crystal, case, method, remark, Al 2p3/2 core-level shift with respect to the substrate line [eV]
amorphous Al2O3 with 7.2 F per nm², "surface Al atom (bonded to 3 O and F, and to Cl of the adsorbate; 3.0 Å below the adsorbate-free surface's top heavy atom) beside intact adsorbed TiCl4, coverage 0.90 per nm²", PBEsol ΔSCF on r2SCAN+rVV10 geometries, "its lab check passed, but had no case like this; one small patch, and a learned potential made the glass; the surface is metastable, as it has a lower form; partly dissociated, with a bond stretched by over 18%; a bond of the surface opens", -0.07